Within EAM (force field), Co2Cu (space group P-3m1) is found to have a single-crystal elastic constant C44 of 51.00 GPa, an isotropic Poisson ratio (VRH) of 0.322, a longitudinal wave speed c_L in a polycrystal of 5.124 km/s, a polycrystalline shear wave velocity of 2.624 km/s and a Θ_D (elastic) of 389.4 K.
GaSnO₃ (space group P-31m, trigonal) was studied in SevenNet-0 (machine-learned potential), where its single-crystal elastic constant C44 equals 6.39 GPa, its isotropic Poisson ratio (VRH) equals 0.378, its longitudinal wave speed c_L in a polycrystal equals 4.757 km/s, its polycrystalline shear wave velocity equals 2.105 km/s and its Θ_D (elastic) equals 284.7 K.
Within SevenNet-0 (machine-learned potential), Ti₂RuCoSb₂ (space group R3m, rhombohedral) is found to have a single-crystal elastic constant C44 of 32.14 GPa, an isotropic Poisson ratio (VRH) of 0.393, a longitudinal wave speed c_L in a polycrystal of 4.612 km/s, a polycrystalline shear wave velocity of 1.937 km/s and a Θ_D (elastic) of 246.9 K.
Ca₂OPo (space group P4/nmm, tetragonal) was studied in PET-MAD-S 1.6 (machine-learned potential), where its single-crystal elastic constant C44 equals 18.74 GPa and its isotropic Poisson ratio (VRH) equals 0.297.
Within PET-OMat-S (machine-learned potential), MnAgTl₂Te₄ (space group I-42m, tetragonal) is found to have a single-crystal elastic constant C44 of 13.29 GPa, an isotropic Poisson ratio (VRH) of 0.366, a longitudinal wave speed c_L in a polycrystal of 2.564 km/s, a polycrystalline shear wave velocity of 1.180 km/s and a Θ_D (elastic) of 119.4 K.
MnCo₃ (space group P4/mmm, tetragonal) was studied in MEAM (force field), where its single-crystal elastic constant C44 equals 112.2 GPa and its isotropic Poisson ratio (VRH) equals 0.379.
Within HSE06, CdMnSi (space group P4/nmm, tetragonal) (on the lattice of MgMnSi) (remark: doubtful) is found to have a single-crystal elastic constant C44 of 33.45 GPa, an isotropic Poisson ratio (VRH) of -0.011, a longitudinal wave speed c_L in a polycrystal of 3.520 km/s, a polycrystalline shear wave velocity of 2.502 km/s and a Θ_D (elastic) of 308.1 K.
Within SevenNet-l3i5 (machine-learned potential), Y₂RuPt₃Si₄ (space group P-4m2, tetragonal) is found to have a single-crystal elastic constant C44 of 39.37 GPa, an isotropic Poisson ratio (VRH) of 0.383, a longitudinal wave speed c_L in a polycrystal of 4.745 km/s, a polycrystalline shear wave velocity of 2.069 km/s and a Θ_D (elastic) of 269.6 K.
Within SevenNet-l3i5 (machine-learned potential), La3TeO3 (space group R-3) is found to have a single-crystal elastic constant C44 of 31.87 GPa, an isotropic Poisson ratio (VRH) of 0.290, a longitudinal wave speed c_L in a polycrystal of 4.205 km/s, a polycrystalline shear wave velocity of 2.287 km/s and a Θ_D (elastic) of 261.6 K.
Within PBEsol, Ni₇Si (space group P-6m2, hexagonal) is found to have a single-crystal elastic constant C44 of 64.22 GPa, an isotropic Poisson ratio (VRH) of 0.339, a longitudinal wave speed c_L in a polycrystal of 6.277 km/s, a polycrystalline shear wave velocity of 3.099 km/s and a Θ_D (elastic) of 474.8 K.
MgPb₂Sn₂Se₅ (space group R3m, rhombohedral) was studied in PET-OMAD-S (machine-learned potential), where its single-crystal elastic constant C44 equals 40.10 GPa, its isotropic Poisson ratio (VRH) equals 0.296, its longitudinal wave speed c_L in a polycrystal equals 3.505 km/s, its polycrystalline shear wave velocity equals 1.888 km/s and its Θ_D (elastic) equals 211.9 K.
Within PET-OMat-S (machine-learned potential), BaTaP₂ (space group R-3m, rhombohedral) is found to have a single-crystal elastic constant C44 of 71.68 GPa, an isotropic Poisson ratio (VRH) of 0.247, a longitudinal wave speed c_L in a polycrystal of 4.658 km/s, a polycrystalline shear wave velocity of 2.699 km/s and a Θ_D (elastic) of 315.4 K.